1. Ho(CH3ON)2(HCO2)3 [C2, No. 5]: DFT-r2SCAN 1D u_rms(N) at 0 K 0.082 Å, 1D u_rms(H) at 0 K 0.158 Å, 1D u_rms(Ho) at 0 K 0.034 Å, 1D u_rms(C) at 0 K 0.070 Å, 1D u_rms(O) at 0 K 0.072 Å
2. SnMoO4 [I41md, No. 109]: DFT-r2SCAN 1D u_rms(Sn) at 0 K 0.029 Å, 1D u_rms(Mo) at 0 K 0.030 Å, 1D u_rms(O) at 0 K 0.053 Å